Simulation summary

| Formula | Symmetry | Functional | Result |
|---|---|---|---|
| Ca4SiGeO8 | No. 22 | BLYP+D3(BJ) | ΔHf -3.1 eV per atom |
| CaSbO2Cl | No. 11 | SevenNet-0 (machine-learned potential) | bulk modulus K 42 GPa |
| HfFeIrIn | F-43m | MACE-MPA-0 (machine-learned potential) | ΔHf -0.4 eV per atom |
| TiVMo2N2 | Imm2 | PET-OMAD-S (machine-learned potential) | bulk modulus K 237 GPa |
| La2Al2S | No. 166 | PET-MAD-S 1.6 (machine-learned potential) | lowest optical phonon frequency at Γ (imaginary shown as negative) 83.10 cm⁻¹ |
| YHfZr2 | No. 123 | HISS+SOC | atomic volume 25 Å³/atom |
| Zr3InN | Pmmm | PET-OMAD-S (machine-learned potential) | GH 46.48 GPa; E_Hill 122.6 GPa; Poisson's ratio from the Hill-averaged bulk and shear moduli 0.319; speed of sound (longitudinal, polycrystalline) 4.886 km s⁻¹; polycrystalline shear wave velocity 2.518 km s⁻¹; elastic Debye temperature θD 318.9 K |
| PbCd2S3 | No. 44 | MACE-MPA-0 (machine-learned potential) | atomic volume 29 Å³/atom |